DFT results

Compound; Symmetry; Theory; Result
ordered CdSe₀.₅S₀.₅; P2₁3; HSE06; "calculated smallest valence-to-conduction band separation at the same k-point 1.11 eV; calculated E_gap with SO coupling 1.03 eV"
In₅O₅(OH)Cl₄; P2₁/m; G0W0 from r2SCAN (with r2SCAN's spin-orbit coupling added); "calculated smallest direct gap from G0W0 with spin-orbit coupling 4.55 eV; calculated G₀W₀+SOC gap difference E_g(direct) − E_g(fundamental) 0.27 eV"
BaZn₃S₄; P3₁21; HSE06; calculated smallest valence-to-conduction band separation at the same k-point 3.21 eV
Ca₄HfC₉; Im-3m; HSE06; calculated smallest valence-to-conduction band separation at the same k-point 1.59 eV